First-principles data

Compound  Symmetry  Method  Mean distance from the Ca site to its 8 nearest neighbours [Å]
Ca2Mg2AgAu3Zn2  C2  r2SCAN meta-GGA  3.161